Simulation summary

WRuIr2O8 in Pmmm
functional: DFT (PBE)
density of states within about 0.4 eV of the Fermi energy: 0.475 states/eV per atom

orthorhombic TaNbW2O8 in No. 35
functional: r2SCAN meta-GGA
density of states within about 0.4 eV of the Fermi energy: 0.344 states/eV per atom

tetragonal lanthanum monotelluride in No. 139
functional: r2SCAN meta-GGA
density of states within about 0.4 eV of the Fermi energy: 0.663 states/eV per atom

TiIrSi2 in P21/m, neutral Ti-on-Si antisite (6-fold site), 32-atom cell
functional: DFT (PBE)
density of states within about 0.4 eV of the Fermi energy: 0.546 states/eV per atom

TiMoTe4, Bi substituting for Ti in a sheet, 25% Bi
functional: r2SCAN meta-GGA
density of states within about 0.4 eV of the Fermi energy: 0.539 states/eV per atom

monoclinic Si8Ge7C in No. 6
functional: r2SCAN meta-GGA
density of states within about 0.4 eV of the Fermi energy: 0.063 states/eV per atom

hexagonal ordered Hf0.5Zr0.5 in No. 187, point defect Sc_{Hf}, site fraction 1/18
functional: DFT (PBEsol)
density of states within about 0.4 eV of the Fermi energy: 0.968 states/eV per atom

tetragonal Ti2V2Mn2FeCo in No. 99
functional: DFT (PBE)
density of states within about 0.4 eV of the Fermi energy: 0.660 states/eV per atom
spin polarization P close to the Fermi level: 21.01 %
largest on-site spin moment: 0.648 Bohr magnetons

hexagonal zirconium trichloride in No. 193, point defect Ta_{Zr}, site fraction 1/6
functional: vdW-DF
remark: doubtful
density of states within about 0.4 eV of the Fermi energy: 0.384 states/eV per atom

trigonal ordered Sn0.5Ge0.5 in No. 156
functional: DFT-LDA
density of states within about 0.4 eV of the Fermi energy: 0.118 states/eV per atom

monoclinic Nb2Si3C5 in No. 8
functional: AM05
density of states within about 0.4 eV of the Fermi energy: 0.481 states/eV per atom

tetragonal ordered Sn1.5Ge0.5C in No. 119, neutral point defect V_{C}, supercell of 30 atoms
functional: r2SCAN meta-GGA
density of states within about 0.4 eV of the Fermi energy: 0.233 states/eV per atom

orthorhombic TaW3S8 in No. 25, point defect Bi_{W} (site 3 of 3), site fraction 1/6
functional: rev-vdW-DF2
density of states within about 0.4 eV of the Fermi energy: 0.386 states/eV per atom

TiRu3O8 in R-3, neutral O vacancy (next to 3 Ru), 24-atom cell
functional: DFT-LDA
density of states within about 0.4 eV of the Fermi energy: 0.729 states/eV per atom

tetragonal Nb2Rh5Cu2Al5 in No. 99
functional: DFT (PBE)
density of states within about 0.4 eV of the Fermi energy: 0.447 states/eV per atom

La2Pt3AuSi4 in C2, neutral N interstitial, 30-atom cell
functional: r2SCAN meta-GGA
density of states within about 0.4 eV of the Fermi energy: 0.361 states/eV per atom

tetragonal TiRuIrAl in No. 99
functional: DFT (PBEsol)
density of states within about 0.4 eV of the Fermi energy: 0.429 states/eV per atom
Hill shear modulus: 115.0 GPa
polycrystalline Young's modulus (Hill): 297.3 GPa
elastic stiffness coefficient c11: 349.8 GPa
elastic stiffness coefficient c12: 198.5 GPa
elastic stiffness coefficient c13: 154.9 GPa

Hf4TaS6Te4 in P-3m1, neutral Te interstitial, 45-atom cell
functional: vdW-DF-cx
density of states within about 0.4 eV of the Fermi energy: 0.427 states/eV per atom

monoclinic Co2PtNi3Si6 in No. 6, point defect Pd_{Ni} (site 1 of 3), 16.7% Pd substitution
functional: DFT (PBE)
density of states within about 0.4 eV of the Fermi energy: 0.285 states/eV per atom

orthorhombic scandium monosulfide in No. 71, point defect Zr_{Sc}, 25% Zr doping, -0.75% biaxial strain in the (110) plane
functional: r2SCAN meta-GGA
density of states within about 0.4 eV of the Fermi energy: 0.531 states/eV per atom

trigonal VWCrN3 in No. 156, point defect C_{N} (next to 3 Cr and 3 W), 8.33% C substitution
functional: DFT-LDA
density of states within about 0.4 eV of the Fermi energy: 0.579 states/eV per atom

trigonal VPtS4 in No. 164, point defect Sb_{Pt}, site fraction 1/4
functional: rev-vdW-DF2
density of states within about 0.4 eV of the Fermi energy: 0.553 states/eV per atom
spin polarization P close to the Fermi level: 57.39 %
cell spin magnetic moment: 4.928 Bohr magnetons
largest on-site spin moment: 1.245 Bohr magnetons

trigonal Al2Cu in No. 164, neutral point defect Cu_{i}, supercell of 27 atoms
functional: DFT (PBE)
density of states within about 0.4 eV of the Fermi energy: 0.268 states/eV per atom

titanium(IV) sulfide, point defect Al_{Ti} in a sheet, 14.3% Al substitution
functional: GFN1-xTB (tight binding)
density of states within about 0.4 eV of the Fermi energy: 0.455 states/eV per atom